DFT results

[r²SCAN] LiRuBr₆ (R3̄) (remark: not the ground state): magnetic moment = 0.37 μ_B/atom